Relaxed structures from a DFT study of a Ge vacancy near the interface of HfO2 on Ge(001)

They can include metastable forms and reference structures, such as a clean host or a free molecule. Learned potentials proposed many of the starting structures, and made any amorphous part.

A periodic cell (Ge175H8Hf74O172, charge -1, net moment 1 μB), relaxed in HSE06:
429
Lattice="11.3521 11.3521 0 -11.3521 11.3521 0 -0.0988 -0.4446 27.7928" pbc="T T T"
Ge -0.29 8.826 0.417
Ge 0.418 2.45 0.524
Ge -3.166 5.538 0.514
Ge -5.457 7.977 0.495
Ge 5.892 7.971 0.502
Ge 0.39 13.825 0.504
Ge -3.163 16.891 0.527
Ge -0.223 20.148 0.481
Ge -8.631 11.418 0.615
Ge 2.687 11.411 0.602
Ge 3.325 5.02 0.708
Ge 8.85 11.298 0.716
Ge -2.606 11.356 0.66
Ge -6.221 14.611 0.691
Ge 5.127 14.602 0.654
Ge 3.328 16.383 0.684
Ge -1.507 7.04 1.664
Ge -4.261 9.816 1.733
Ge 7.12 9.805 1.728
Ge -1.497 18.386 1.689
Ge 1.295 9.924 1.945
Ge 4.224 12.735 1.935
Ge 1.513 4.07 2.014
Ge 4.248 6.913 1.977
Ge -7.114 12.739 1.974
Ge 1.501 15.442 1.975
Ge 6.982 15.44 2.02
Ge 4.263 18.262 1.966
Ge 1.353 21.278 2
Ge -1.149 1.355 2.14
Ge -1.287 12.78 2.074
Ge -4.393 15.487 2.062
Ge -0.038 5.616 3.158
Ge -2.852 8.415 3.241
Ge 2.781 8.439 3.247
Ge 5.695 11.24 3.204
Ge -0.046 16.951 3.169
Ge -2.801 2.736 3.344
Ge -5.664 11.232 3.255
Ge -2.824 19.789 3.258
Ge 2.813 19.768 3.288
Ge -2.895 14.108 3.409
Ge -0.002 11.274 3.495
Ge -8.507 14.028 3.529
Ge 2.807 14.02 3.468
Ge 5.68 16.923 3.455
Ge -5.68 16.971 3.503
Ge -11.187 11.266 3.646
Ge -1.381 4.204 4.713
Ge 1.364 7.009 4.652
Ge -7.092 9.841 4.729
Ge 4.245 9.856 4.666
Ge 7.12 12.615 4.692
Ge -1.445 15.59 4.719
Ge 1.382 18.321 4.664
Ge -4.22 7.006 4.752
Ge 7.117 7.087 4.782
Ge -1.495 9.824 4.754
Ge -4.379 12.679 4.809
Ge 4.24 15.481 4.808
Ge -1.426 21.162 4.785
Ge 1.407 12.668 4.904
Ge -7.089 15.5 4.878
Ge -9.711 12.642 5.12
Ge 2.767 5.621 6.121
Ge -5.675 8.394 6.122
Ge -0.035 8.404 6.118
Ge -2.919 11.254 6.149
Ge 5.706 14.046 6.139
Ge 2.789 16.925 6.136
Ge 0.009 19.723 6.146
Ge 0.039 2.799 6.218
Ge -2.804 5.595 6.164
Ge 5.648 8.477 6.159
Ge 2.87 11.229 6.204
Ge 8.509 11.254 6.168
Ge -0.059 14.142 6.189
Ge -2.844 16.993 6.177
Ge -5.902 13.979 6.421
Ge -8.138 11.223 6.546
Ge -4.248 4.147 7.544
Ge -7.151 7.002 7.542
Ge 4.2 7.029 7.538
Ge -4.314 15.527 7.52
Ge -1.42 1.339 7.572
Ge 1.456 4.22 7.636
Ge -1.426 7.03 7.596
Ge -9.901 9.789 7.561
Ge 1.39 9.805 7.552
Ge -4.34 9.857 7.559
Ge 7.086 9.87 7.588
Ge -1.505 12.693 7.563
Ge 4.294 12.67 7.6
Ge 1.394 15.541 7.591
Ge -1.412 18.366 7.622
Ge -6.027 11.278 8.661
Ge -8.252 14.059 8.722
Ge -5.722 5.561 8.926
Ge 5.637 5.612 8.949
Ge -0.046 11.25 8.931
Ge -2.824 2.775 8.995
Ge 0.001 5.627 9.021
Ge 2.79 8.413 9
Ge -2.867 8.481 8.987
Ge 8.537 8.487 9.011
Ge -11.321 11.247 8.95
Ge 5.695 11.262 9.033
Ge -2.921 14.134 8.972
Ge 2.837 14.108 8.976
Ge -0.034 16.913 9.03
Ge 2.75 19.685 9.029
Ge -9.831 12.735 10.198
Ge -4.472 12.681 10.205
Ge -4.297 7.003 10.297
Ge 7.065 7.04 10.317
Ge -7.173 9.826 10.316
Ge 1.384 12.661 10.317
Ge -1.367 4.168 10.414
Ge 4.179 4.223 10.376
Ge 4.221 9.836 10.38
Ge -1.442 9.887 10.443
Ge 7.123 12.704 10.413
Ge -1.437 15.479 10.422
Ge 4.226 15.544 10.427
Ge 1.352 7.056 10.475
Ge 9.976 9.889 10.469
Ge 1.333 18.323 10.492
Ge -2.822 5.672 11.711
Ge -5.734 8.388 11.705
Ge -8.579 11.277 11.706
Ge 2.785 11.272 11.748
Ge -2.908 11.386 11.739
Ge -5.737 14.12 11.742
Ge -2.841 17.025 11.721
Ge 0.095 2.674 11.755
Ge 5.631 8.394 11.761
Ge 0.002 14.007 11.805
Ge 5.67 14.098 11.802
Ge 2.737 5.596 11.866
Ge 8.589 11.372 11.873
Ge 2.735 16.895 11.887
Ge -0.027 8.491 11.953
Ge -0.005 19.804 11.967
Ge -4.331 9.909 13.025
Ge -4.084 4.096 13.076
Ge 7.051 9.921 13.069
Ge -7.214 12.72 13.128
Ge -4.113 15.425 13.053
Ge -7.165 6.99 13.206
Ge 4.191 6.991 13.234
Ge 4.147 12.723 13.16
Ge 1.333 4.143 13.279
Ge -1.468 7.012 13.317
Ge -9.895 9.943 13.314
Ge 1.453 9.93 13.327
Ge -1.399 12.668 13.347
Ge 1.3 15.466 13.294
Ge -1.473 18.348 13.333
Ge -1.287 1.36 13.371
Ge -5.444 5.653 14.271
Ge -5.448 16.989 14.28
Ge -5.864 11.18 14.397
Ge 5.494 11.18 14.427
Ge -2.263 3.305 14.54
Ge -0.547 5.097 14.495
Ge -3.171 8.379 14.516
Ge 8.185 8.366 14.54
Ge -2.3 14.634 14.532
Ge -0.577 16.421 14.508
Ge 3.167 8.743 14.633
Ge -8.18 8.751 14.602
Ge 2.61 2.532 14.678
O -4.573 7.222 14.675
O 6.782 7.207 14.684
Ge 2.582 13.871 14.684
Ge 0.249 0.088 14.909
Ge 0.217 11.422 14.888
O -6.985 10.014 15.201
O 4.351 10.025 15.216
O 1.464 1.338 15.516
H -5.04 11.83 15.526
O 1.424 12.68 15.499
H 6.299 11.842 15.562
H -0.103 5.352 15.923
H -0.13 16.657 15.939
O -5.475 5.196 15.977
O -5.472 16.542 15.99
O -7.857 14.188 16.131
O 3.467 14.156 16.143
O -2.73 3.029 16.22
O -8.744 8.434 16.203
O 2.589 8.445 16.233
O -3.364 8.816 16.224
O 7.977 8.813 16.245
O -2.751 14.382 16.222
O -0.474 10.758 16.325
O 10.887 10.777 16.34
O 3.007 5.623 16.377
O 3.012 16.953 16.36
O -2.886 5.937 16.666
O -2.884 17.296 16.667
Hf -4.771 7.108 16.827
Hf 6.573 7.113 16.838
O 0.02 7.884 17.006
O 0.046 19.234 16.985
O 4.971 8.094 17.149
O -6.378 8.079 17.159
O -7.033 11.895 17.337
Hf -3.885 4.173 17.442
Hf 1.819 6.888 17.431
O 4.321 11.899 17.357
Hf -3.894 15.53 17.445
Hf 1.837 18.238 17.408
Hf -7.331 9.808 17.532
Hf 4.02 9.82 17.546
O -9.272 10.642 17.497
O 2.074 10.644 17.528
O -3.266 11.846 17.504
O 8.093 11.83 17.525
O -5.603 14.377 17.51
O 5.753 14.371 17.492
Hf 3.953 4.379 17.566
Hf 3.959 15.723 17.56
Hf -8.94 12.649 17.717
Hf 2.41 12.654 17.719
O 0.247 5.617 17.911
O 0.26 16.972 17.901
Hf 0.242 9.687 18.038
Hf -5.148 12.454 17.965
Hf 6.213 12.458 17.986
Hf 0.257 21.035 18.029
O 2.185 3.315 18.13
Hf -3.186 9.81 18.146
O 2.192 14.669 18.141
Hf -1.52 18.033 18.149
Hf -1.53 6.69 18.168
Hf 8.164 9.803 18.175
O -5.251 10.29 18.182
O 6.089 10.293 18.209
O -5.528 5.614 18.332
O 5.813 5.626 18.342
O -3.774 7.707 18.507
O 7.557 7.718 18.523
Hf -1.632 12.884 18.545
O 0.475 1.195 18.582
Hf -1.631 1.517 18.568
O 0.48 12.555 18.579
O -1.511 19.946 18.717
O -1.512 8.599 18.773
O 2.777 5.658 18.91
O 1.834 8.306 18.902
O -1.502 10.876 18.874
O 9.842 10.866 18.946
O -3.335 14.066 18.948
O 8.008 14.055 18.945
O -3.057 16.607 18.949
O 2.792 17.01 18.896
O 1.878 19.66 18.866
O -0.917 3.457 18.977
O -3.049 5.243 18.95
O -0.916 14.821 18.962
Hf 0.881 4.259 19.3
Hf 0.882 15.618 19.296
O -7.4 9.876 19.547
O 3.928 9.861 19.562
O -8.48 12.475 19.758
O 2.87 12.474 19.761
Hf -4.593 6.44 19.906
O -5.616 12.325 19.858
O 5.727 12.327 19.878
O -7.118 15.111 19.889
O 4.244 15.11 19.889
Hf -4.598 17.796 19.916
O 0.608 10.215 20.047
O 0.688 21.57 20.006
O -3.619 10.183 20.121
O -1.124 6.115 20.171
O 7.702 10.182 20.15
O -1.124 17.481 20.16
Hf -2.306 15.392 20.45
Hf -2.303 4.034 20.462
O -5.399 8.163 20.505
O 5.954 8.168 20.535
O -1.325 1.393 20.643
Hf -5.621 10.245 20.561
Hf 5.698 10.244 20.568
O -1.306 12.729 20.612
Hf 0.987 0.839 20.661
Hf -8.928 9.108 20.721
Hf 2.4 9.093 20.748
Hf 0.991 12.201 20.657
O 1.226 2.866 20.837
O 1.225 14.223 20.832
Hf 3.386 5.428 20.864
Hf -6.933 13.435 20.913
Hf 4.413 13.444 20.923
Hf 3.387 16.788 20.852
O 1.233 5.431 21.021
Hf -1.811 10.426 20.986
Hf 9.482 10.456 21.049
O 1.233 16.792 21.01
O -3.52 5.455 21.31
O 3.336 7.354 21.344
O -3.521 16.804 21.314
O 3.34 18.711 21.332
O -5.998 5.785 21.462
O 5.353 5.785 21.467
O -0.918 3.931 21.935
Hf -0.378 6.737 21.937
O -1.816 8.599 21.901
O -0.916 15.288 21.911
Hf -0.383 18.096 21.928
O -1.835 19.958 21.916
O -3.308 3.045 22.04
O -7.172 9.568 22.009
O 4.173 9.557 22.033
O -9.332 10.838 21.99
O 2.013 10.835 21.992
O -3.303 14.387 22.028
O 0.885 8.319 22.127
O 0.884 19.673 22.095
O -5.931 11.691 22.218
O 5.423 11.676 22.25
O 10.929 11.22 22.345
Hf -6.198 7.779 22.388
Hf 5.154 7.762 22.408
O -0.439 11.235 22.353
O -2.989 11.522 22.366
O 8.352 11.539 22.422
O -8.144 13.106 22.486
O 3.197 13.1 22.488
O -6.024 14.512 22.525
O 5.332 14.496 22.541
O 3.028 15.744 22.534
Hf 1.006 3.892 22.634
O 3.029 4.398 22.556
Hf 0.999 15.253 22.625
Hf -4.593 4.524 22.744
O -4.606 9.25 22.708
Hf -1.697 13.218 22.748
Hf -4.582 15.863 22.75
Hf -1.704 1.889 22.782
O 6.75 9.215 22.774
O -4.597 6.745 23.345
Hf -7.705 11.231 23.294
Hf 3.635 11.231 23.304
O 0.335 2.069 23.417
O -1.823 6.451 23.352
O 6.747 6.694 23.374
Hf 0.597 9.881 23.441
O 0.33 13.429 23.408
O -1.825 17.794 23.354
Hf 0.622 21.216 23.425
O 0.638 5.723 23.525
O 0.642 17.09 23.512
Hf -2.977 8.215 23.632
Hf 8.38 8.199 23.662
Hf -4.559 11.164 23.736
Hf 6.774 11.135 23.79
Hf -7.51 14.567 23.997
Hf 3.835 14.584 23.992
O -6.751 7.512 24.321
O 4.596 7.498 24.338
O -8.891 9.835 24.269
O 2.434 9.855 24.298
O -1.863 3.387 24.442
O -1.018 9.069 24.431
O -1.845 14.757 24.422
O -0.991 20.391 24.428
O -6.349 10.446 24.617
O 4.988 10.445 24.644
O -2.037 12.333 24.625
O 1.853 3.69 24.688
O -4.012 4.649 24.674
O 9.435 12.302 24.664
O 1.849 15.058 24.671
O -4.004 15.923 24.711
O -4.61 12.967 24.765
O 4.834 16.102 24.821
O 4.833 4.73 24.852
O -3.372 9.9 24.876
O 8.015 9.897 24.909
O -8.265 12.75 24.918
O 3.093 12.767 24.924
O 6.856 12.912 24.857
Hf -2.035 5.388 25.056
O -10.994 11.162 25.139
O 0.3 11.209 25.128
Hf -2.013 16.735 25.064
Hf 1.115 13.081 25.246
Hf 1.115 1.705 25.253
Hf -5.28 6.325 25.27
Hf 6.061 6.3 25.294
Hf 1.435 17.087 25.449
Hf 1.421 5.712 25.466
O -3.237 7.037 25.45
O -3.241 18.362 25.461
Hf -7.678 8.87 25.569
Hf 3.65 8.854 25.577
Hf -1.629 10.626 25.589
Hf 9.784 10.575 25.611
O 2.176 7.504 25.705
Hf -3.08 13.761 25.66
O 2.189 18.874 25.696
Hf 8.402 13.669 25.754
O -0.393 5.729 26.144
O -0.376 17.098 26.139
O -0.22 2.398 26.692
O -6.118 7.821 26.659
O 5.226 7.811 26.666
O -0.187 13.804 26.669
O -2.748 4.124 26.929
H 0.288 8.024 26.898
O -2.743 15.48 26.944
O 2.499 4.942 26.987
O -2.843 11.926 26.994
H 5.476 13.752 27.031
O 2.532 16.309 26.951
H 0.41 19.34 26.991
O 8.62 11.891 27.064
H -5.847 13.775 27.07
O 3.354 9.945 27.24
O -7.982 9.957 27.237
O -4.636 6.078 27.617
O 9.916 9.705 27.607
O -1.5 9.764 27.585
O -9.769 12.237 27.607
O 1.548 12.233 27.604
O -4.638 17.427 27.626

A periodic cell (Ge175H8Hf74O172, charge -2), relaxed in HSE06:
429
Lattice="11.3521 11.3521 0 -11.3521 11.3521 0 -0.0988 -0.4446 27.7928" pbc="T T T"
Ge -0.284 8.819 0.423
Ge 0.42 2.453 0.528
Ge -3.164 5.538 0.516
Ge -5.451 7.978 0.495
Ge 5.888 7.961 0.506
Ge 0.404 13.819 0.496
Ge -3.165 16.888 0.526
Ge -0.226 20.15 0.484
Ge -8.63 11.42 0.617
Ge 2.696 11.413 0.598
Ge 3.328 5.017 0.715
Ge -2.595 11.349 0.663
Ge 8.842 11.301 0.714
Ge -6.218 14.605 0.694
Ge 5.129 14.607 0.656
Ge 3.331 16.389 0.684
Ge -1.503 7.036 1.67
Ge -4.26 9.817 1.734
Ge 7.114 9.803 1.724
Ge -1.499 18.386 1.689
Ge 1.31 9.918 1.944
Ge 4.227 12.739 1.938
Ge 1.523 4.064 2.025
Ge 4.261 6.893 1.996
Ge -7.11 12.734 1.979
Ge 1.503 15.446 1.969
Ge 6.979 15.447 2.025
Ge 4.259 18.273 1.965
Ge 1.349 21.282 2.001
Ge -1.16 1.36 2.134
Ge -1.258 12.773 2.057
Ge -4.386 15.48 2.062
Ge -0.033 5.609 3.163
Ge -2.847 8.416 3.242
Ge 5.693 11.237 3.206
Ge -0.039 16.959 3.17
Ge -2.806 2.741 3.347
Ge 2.788 8.424 3.251
Ge -5.65 11.238 3.261
Ge -2.833 19.786 3.257
Ge 2.821 19.787 3.295
Ge -2.858 14.102 3.381
Ge 0.014 11.268 3.492
Ge -8.498 14.021 3.544
Ge 2.808 14.026 3.468
Ge -5.683 16.937 3.529
Ge 5.678 16.935 3.456
Ge -11.205 11.27 3.638
Ge -1.387 4.206 4.718
Ge 1.385 6.981 4.663
Ge 4.248 9.848 4.669
Ge -7.107 9.88 4.748
Ge 7.116 12.617 4.694
Ge -1.436 15.593 4.712
Ge 1.383 18.337 4.664
Ge -4.228 7.023 4.758
Ge 7.118 7.074 4.782
Ge -1.474 9.815 4.754
Ge -4.334 12.699 4.776
Ge 4.238 15.491 4.809
Ge -1.436 21.162 4.781
Ge 1.412 12.669 4.904
Ge -7.046 15.43 4.933
Ge -9.734 12.637 5.112
Ge 2.779 5.572 6.134
Ge -5.678 8.423 6.125
Ge -0.021 8.387 6.116
Ge -2.901 11.252 6.127
Ge 5.702 14.052 6.139
Ge 2.79 16.94 6.138
Ge 0.001 19.731 6.147
Ge 0.031 2.804 6.221
Ge -2.81 5.606 6.163
Ge 5.646 8.462 6.162
Ge 2.872 11.225 6.205
Ge 8.503 11.253 6.171
Ge -0.055 14.144 6.188
Ge -2.836 16.99 6.179
Ge -5.851 13.852 6.464
Ge -8.17 11.269 6.572
Ge -4.253 4.156 7.545
Ge -7.153 7.025 7.541
Ge 4.199 7.005 7.539
Ge -4.311 15.503 7.482
Ge -1.427 1.34 7.575
Ge -1.43 7.034 7.601
Ge -9.916 9.808 7.551
Ge 1.393 9.798 7.552
Ge -4.333 9.885 7.56
Ge 7.081 9.863 7.588
Ge -1.504 12.693 7.56
Ge 4.293 12.671 7.6
Ge 1.395 15.549 7.589
Ge -1.413 18.369 7.616
Ge 1.449 4.198 7.669
Ge -5.999 11.36 8.614
Ge -8.286 13.966 8.695
Ge -5.727 5.576 8.922
Ge 5.63 5.568 8.937
Ge -0.043 11.249 8.926
Ge -2.832 2.779 8.995
Ge -0.013 5.623 9.02
Ge 2.789 8.399 8.996
Ge -2.868 8.496 8.979
Ge 8.525 8.473 9.014
Ge -11.335 11.248 8.965
Ge 5.69 11.258 9.033
Ge -2.911 14.147 8.969
Ge 2.837 14.113 8.974
Ge -0.028 16.926 9.031
Ge 2.753 19.721 9.024
Ge 1.474 1.412 10.222
Ge -4.452 12.685 10.211
Ge 4.139 4.175 10.343
Ge -4.304 7.022 10.292
Ge 7.047 7.014 10.304
Ge -7.158 9.887 10.28
Ge 1.385 12.662 10.313
Ge -1.384 4.173 10.424
Ge 4.216 9.826 10.376
Ge -1.439 9.889 10.443
Ge 7.116 12.706 10.412
Ge -1.428 15.484 10.418
Ge 4.225 15.553 10.423
Ge 1.348 7.044 10.474
Ge 9.959 9.885 10.468
Ge 1.342 18.345 10.484
Ge -2.841 5.681 11.711
Ge -5.746 8.42 11.683
Ge -8.596 11.292 11.695
Ge 2.783 11.268 11.743
Ge -2.896 11.394 11.744
Ge -5.743 14.121 11.732
Ge -2.845 17.021 11.717
Ge 0.054 2.665 11.779
Ge 5.622 8.376 11.753
Ge 0.007 14.011 11.803
Ge 5.664 14.103 11.8
Ge 2.736 5.574 11.853
Ge -0.028 8.487 11.949
Ge 8.575 11.368 11.875
Ge 2.734 16.908 11.882
Ge -0.009 19.809 11.965
Ge -4.333 9.92 13.021
Ge -4.097 4.103 13.083
Ge 7.036 9.911 13.058
Ge -7.222 12.724 13.122
Ge -4.12 15.423 13.051
Ge -7.165 7.012 13.19
Ge 4.177 6.977 13.229
Ge 4.143 12.721 13.156
Ge 1.318 4.14 13.279
Ge -1.477 7.014 13.314
Ge 1.45 9.929 13.325
Ge -9.899 9.953 13.311
Ge -1.394 12.672 13.35
Ge 1.303 15.473 13.291
Ge -1.477 18.35 13.325
Ge -1.318 1.358 13.392
Ge -5.46 5.663 14.271
Ge -5.452 16.989 14.278
Ge -5.871 11.186 14.393
Ge 5.489 11.174 14.421
Ge -2.278 3.307 14.549
Ge -0.558 5.099 14.495
Ge -3.179 8.385 14.512
Ge 8.178 8.367 14.534
Ge -2.303 14.636 14.529
Ge -0.579 16.424 14.501
Ge 3.163 8.739 14.627
Ge -8.186 8.759 14.596
Ge 2.601 2.532 14.676
O -4.578 7.226 14.682
O 6.774 7.209 14.686
Ge 2.584 13.875 14.68
Ge 0.238 0.089 14.91
Ge 0.219 11.427 14.886
O -6.982 10.012 15.205
O 4.35 10.02 15.219
O 1.456 1.338 15.52
H -5.047 11.836 15.524
O 1.43 12.682 15.504
H 6.298 11.834 15.556
H -0.123 5.361 15.924
H -0.132 16.664 15.931
O -5.491 5.206 15.981
O -5.473 16.543 15.991
O -7.87 14.181 16.14
O 3.471 14.159 16.139
O -2.734 3.034 16.234
O -8.74 8.435 16.202
O 2.587 8.443 16.231
O -3.367 8.818 16.226
O 7.972 8.815 16.242
O -2.747 14.386 16.224
O -0.47 10.76 16.325
O 10.884 10.777 16.347
O 3.005 5.62 16.38
O 3.007 16.952 16.354
O -2.892 5.939 16.674
O -2.885 17.299 16.667
Hf -4.772 7.111 16.828
Hf 6.572 7.114 16.835
O 0.017 7.885 17.009
O 0.05 19.235 16.984
O -6.382 8.073 17.179
O 4.964 8.086 17.161
O -7.035 11.894 17.337
Hf 1.819 6.888 17.431
O 4.319 11.897 17.351
Hf -3.894 15.532 17.442
Hf 1.84 18.241 17.404
Hf -3.887 4.177 17.451
Hf -7.335 9.806 17.529
Hf 4.017 9.816 17.539
O -9.273 10.645 17.494
O 2.074 10.643 17.528
O -3.267 11.848 17.504
O 8.094 11.833 17.528
O -5.603 14.377 17.509
O 5.753 14.37 17.491
Hf 3.952 4.378 17.567
Hf 3.962 15.727 17.552
Hf -8.941 12.654 17.707
Hf 2.41 12.655 17.708
O 0.247 5.621 17.917
O 0.262 16.975 17.902
Hf 0.241 9.69 18.035
Hf -5.151 12.453 17.959
Hf 6.209 12.455 17.977
Hf 0.258 21.037 18.026
O 2.185 3.317 18.139
Hf -3.186 9.812 18.145
O 2.195 14.669 18.136
Hf -1.518 18.034 18.146
Hf -1.531 6.693 18.172
Hf 8.167 9.804 18.172
O -5.25 10.289 18.184
O 6.089 10.292 18.201
O -5.523 5.611 18.339
O 5.814 5.624 18.344
O -3.77 7.709 18.51
O 7.558 7.719 18.521
Hf -1.632 12.887 18.542
O 0.475 1.198 18.582
Hf -1.631 1.52 18.572
O 0.481 12.557 18.575
O -1.511 19.948 18.708
O -1.51 8.602 18.781
O 2.78 5.66 18.912
O 1.835 8.307 18.901
O -1.501 10.878 18.868
O -3.331 14.07 18.949
O -3.053 16.609 18.947
O 2.796 17.011 18.891
O 1.887 19.661 18.863
O -0.916 3.459 18.982
O -3.045 5.247 18.957
O 9.842 10.869 18.953
O 8.009 14.061 18.953
O -0.912 14.823 18.961
Hf 0.881 4.262 19.305
Hf 0.887 15.618 19.291
O -7.399 9.882 19.546
O 3.928 9.863 19.558
O -8.478 12.479 19.756
O 2.871 12.476 19.755
Hf -4.59 6.442 19.909
O -5.614 12.327 19.855
O 5.727 12.326 19.87
O -7.114 15.112 19.891
O 4.246 15.112 19.886
Hf -4.595 17.798 19.913
O 0.606 10.216 20.046
O 0.697 21.571 20.002
O -3.615 10.186 20.121
O 7.7 10.183 20.147
O -1.12 6.113 20.177
O -1.124 17.487 20.159
Hf -2.302 15.395 20.447
Hf -2.301 4.036 20.467
O -5.397 8.165 20.505
O 5.955 8.169 20.532
O -1.326 1.398 20.645
Hf -5.618 10.246 20.557
Hf 5.697 10.245 20.563
O -1.303 12.729 20.609
Hf 0.992 0.839 20.656
Hf -8.924 9.11 20.719
Hf 2.403 9.093 20.745
Hf 0.994 12.203 20.651
O 1.227 2.866 20.841
O 1.226 14.224 20.829
Hf 3.39 16.791 20.848
Hf 3.389 5.428 20.866
Hf -6.932 13.435 20.912
Hf 4.414 13.444 20.916
O 1.236 5.432 21.026
Hf -1.804 10.424 20.98
O 1.236 16.794 21.004
Hf 9.476 10.463 21.053
O -3.519 5.456 21.315
O 3.339 7.355 21.343
O -3.517 16.807 21.311
O 3.342 18.713 21.331
O -5.997 5.788 21.463
O 5.357 5.786 21.467
O -0.915 3.929 21.94
Hf -0.373 6.735 21.941
O -1.812 8.598 21.9
O -0.913 15.292 21.91
Hf -0.378 18.095 21.927
O -1.834 19.963 21.915
O -3.306 3.048 22.046
O -7.168 9.57 22.008
O 4.177 9.558 22.029
O -9.328 10.84 21.989
O 2.017 10.835 21.987
O -3.3 14.389 22.024
O 0.89 8.319 22.125
O 0.885 19.675 22.093
O -5.927 11.693 22.216
O 5.426 11.677 22.245
O 10.933 11.223 22.341
Hf -6.195 7.781 22.389
Hf 5.158 7.764 22.406
O -0.436 11.234 22.351
O -2.984 11.523 22.365
O 8.352 11.544 22.422
O -8.141 13.108 22.487
O 3.198 13.1 22.48
O -6.02 14.514 22.528
O 5.335 14.493 22.534
O 3.03 15.742 22.527
Hf 1.011 3.89 22.639
O 3.033 4.399 22.559
Hf 1.002 15.252 22.622
Hf -4.595 4.526 22.748
O -4.602 9.25 22.707
Hf -1.696 13.217 22.747
Hf -4.577 15.865 22.746
Hf -1.699 1.895 22.786
O 6.753 9.217 22.771
O -4.593 6.748 23.345
Hf -7.701 11.232 23.294
Hf 3.638 11.232 23.299
O 0.339 2.072 23.426
O -1.819 6.45 23.354
O 6.751 6.699 23.371
Hf 0.601 9.881 23.439
O 0.332 13.429 23.406
O -1.819 17.794 23.355
Hf 0.625 21.219 23.424
O 0.643 5.722 23.528
O 0.651 17.091 23.508
Hf -2.973 8.214 23.631
Hf 8.382 8.199 23.66
Hf -4.554 11.162 23.734
Hf 6.775 11.136 23.788
Hf -7.505 14.568 24
Hf 3.839 14.583 23.985
O -6.748 7.514 24.32
O 4.6 7.5 24.335
O -8.888 9.836 24.266
O 2.44 9.854 24.292
O -1.862 3.388 24.444
O -1.011 9.066 24.428
O -1.85 14.755 24.42
O -0.988 20.393 24.426
O -6.345 10.447 24.616
O 4.992 10.446 24.639
O -2.023 12.329 24.624
O 1.86 3.69 24.693
O -4.008 4.654 24.676
O 9.438 12.302 24.663
O 1.854 15.056 24.666
O -4.007 15.933 24.705
O -4.596 12.963 24.767
O 4.844 16.104 24.802
O 4.83 4.733 24.86
O -3.364 9.9 24.873
O 8.018 9.898 24.906
O -8.258 12.75 24.919
O 3.101 12.766 24.916
O 6.858 12.914 24.854
Hf -2.032 5.387 25.06
O -10.992 11.163 25.139
O 0.308 11.205 25.126
Hf -2.016 16.733 25.066
Hf 1.123 13.077 25.244
Hf 1.122 1.704 25.262
Hf -5.275 6.328 25.272
Hf 6.062 6.301 25.295
O -3.233 7.04 25.449
Hf 1.439 17.085 25.448
Hf 1.427 5.711 25.472
O -3.237 18.365 25.459
Hf -7.678 8.87 25.571
Hf 3.653 8.853 25.576
Hf -1.62 10.62 25.59
Hf 9.786 10.576 25.612
O 2.178 7.506 25.7
Hf -3.065 13.747 25.669
O 2.191 18.872 25.692
Hf 8.404 13.667 25.757
O -0.39 5.727 26.144
O -0.374 17.094 26.133
O -0.215 2.402 26.693
O -6.116 7.822 26.658
O 5.217 7.802 26.669
O -0.179 13.801 26.661
O -2.747 4.123 26.929
H 0.292 8.016 26.904
O -2.742 15.479 26.937
O 2.541 16.308 26.944
O 2.499 4.951 26.995
O -2.83 11.922 26.992
H 5.48 13.755 27.034
H 0.4 19.342 26.99
O 8.616 11.892 27.056
H -5.848 13.773 27.07
O 3.364 9.95 27.233
O -7.99 9.958 27.232
O -4.634 6.077 27.61
O 9.913 9.71 27.605
O -1.492 9.757 27.581
O -9.769 12.238 27.602
O 1.569 12.238 27.587
O -4.635 17.427 27.616
